Calculated properties

At the GGA-PBEsol level, Li3LaAg2Au2 in C2/m shows a D(E) averaged from about 0.4 eV below to about 0.4 eV above EF of 0.408 states/eV per atom and an alloy formation enthalpy from the R-3m parent compounds Li3LaAg4 and Li3LaAu4 of -42.78 meV/atom.
At the PBEsol+DMFT level, Te substituting for Ni in LaNiO3 in R-3c (7.14% Te) shows a largest local d moment surviving at long times in the paramagnet of 1.415 μB and a max. instantaneous d moment of 1.663 μB.
At the HSE level, MgZnIn in P-6m2 shows a D(E) averaged from about 0.2 eV below to about 0.2 eV above EF of 0.313 states/eV per atom and a ⟨vF⟩ of 13.09 10⁵ m/s.
According to r²SCAN, a neutral V_Mg center (next to 12 Cu, 1 In and 3 Mg) in Mg3Cu8In in Cm (36-atom cell, from the pure elements) (remark: doubtful: it includes the strain energy of another functional's geometry) has an E_f of 1.60 eV.
According to TM, BaAgGaGe2 in I-4m2 has a D(E) averaged from about 0.2 eV below to about 0.2 eV above EF of 0.288 states/eV per atom.
At the optB86b-vdW level, the KAu3Sn3(0 1 0) surface in Pmmn (11.5 Å film) shows a D(E) averaged from about 0.2 eV below to about 0.2 eV above EF of 0.386 states/eV per atom.
At the r²SCAN level, a neutral Zn_Ti center in HfTi2Zn3 in P4/mmm (24-atom cell) shows an average nearest-neighbor outward relaxation at the defect site of -0.046 angstrom and a max. displacement of host atoms of 0.087 angstrom.
At the SevenNet-l3i5+D3(BJ) (machine-learned potential) level, SnPt2O6 in C2/m (remark: without LO-TO splitting) shows a highest-frequency Γ mode without LO–TO splitting of 581 1/cm.